Calculated properties

r²SCAN run on monoclinic AlOF (#14) finished: hole effective mass along the c axis = 3.0 m₀, m*h,b = 5.2 m₀